DFT results

HSE predicts that Zn_Hg^{×} in HgS2Zn (space group R3m, No. 160) (periodic cell with 28 atoms) has a calculated widest gap near the Fermi level of 1.581 eV and a calculated gap between filled and empty levels of 1.581 eV.

PET-MAD-S 1.6 (machine-learned potential) gives Sr_i^{×} in Pt2SrZr2 (space group I4/mmm, No. 139) (25-atom cell, chemical potentials of the pure elements) a formation energy of 3.2 eV.

r2SCAN+rVV10 predicts that O_i^{×} in Mo3Se4TaTe4 (space group Cm, No. 8) (periodic cell with 24 atoms) has a density of states within about 0.4 eV of the Fermi level of 0.267 states/eV per atom.

MACE-MPA-0 (machine-learned potential) predicts that Mo5Sc (space group C2/m, No. 12) has a bulk modulus of 254 GPa.

MACE-MPA-0 (machine-learned potential) gives a neutral Se-on-Mo antisite in MoCu3Se4 (space group P-43m) (32-atom cell, from the pure elements) a formation energy of 3.8 eV.

SCAN+rVV10 predicts that Bi_S in ε-In2S3 (sublattice concentration 1/18) (remark: doubtful: it includes the strain energy of another functional's geometry) has a substitution energy of 2.9 eV.

optPBE-vdW gives the (110) surface of W5As4 (space group I4/m) (13.6 Å film) a work function of 4.3 eV.

SevenNet-l3i5 (machine-learned potential) gives Hf substituting for Zr (8-fold site) in Zr5Si3N (space group P63/mcm) (1 in 20) a substitution energy of 0.1 eV.

GGA-PBEsol predicts that AlS5Te3Zn7 (space group P1, No. 1) (near pair) has a lattice constant a of 7.934 Å, a lattice constant b of 7.901 Å, a lattice constant c of 13.75 Å and a shortest distance between the two Al atoms of 2.635 Å.

r²SCAN gives Mg_Al in Al (space group I4/mmm, No. 139) (sublattice concentration 1/36) a substitution energy of 0.2 eV.

HSE gives Ca2Pd3Bi (space group R-3m) a density of states within about 0.4 eV of the Fermi level of 0.379 states/eV per atom.

HSE predicts that a neutral Mg-on-Au antisite (9-fold site) in SrMg6Au4 (space group P-6m2) (33-atom cell) has a density of states within about 0.4 eV of the Fermi level of 0.393 states/eV per atom.